DFT results

Q: What does learned potential, on a structure that it relaxed and DFT didn't give for a (010) slab of ScInTe₃ [No. 36]?
A: The ΔE_O* (MLFF energy and relaxation, not DFT-relaxed) is 0.70 eV, the ΔE_S* (MLFF energy and relaxation, not DFT-relaxed) is 1.02 eV and the MLIP-predicted adsorption energy difference (O minus S) at the MLIP-optimized geometry without DFT reoptimization is -0.323 eV.

Task: estimate the learned potential, on a structure that it relaxed and DFT didn't result for a (20-1) slab of Nb₂PtTe₆ [No. 12] (slab: large).
Answer: ΔE_O* (MLFF energy and relaxation, not DFT-relaxed) 1.61 eV, OOH adsorption energy from a machine learning potential (structure relaxed with that potential, not DFT) 4.68 eV and adsorption energy difference (O minus OOH) from a machine-learning interatomic potential at its own optimized geometry without DFT reoptimization -3.07 eV

Q: What does learned potential, on a structure that it relaxed and DFT didn't give for the (001) surface of Li3Cu6Al [P21/m]?
A: The ΔE_O* (MLFF energy and relaxation, not DFT-relaxed) is -1.84 eV.

Task: estimate the learned potential, on a structure that it relaxed and DFT didn't result for a (111) slab of CrB-type WB.
Answer: ΔE_O* (MLFF energy and relaxation, not DFT-relaxed) -0.693 eV

Task: estimate the learned potential, on a structure that it relaxed and DFT didn't result for the (010) surface of HfGaGe [Cmcm] (slab: large).
Answer: ΔE_O* (MLFF energy and relaxation, not DFT-relaxed) -0.264 eV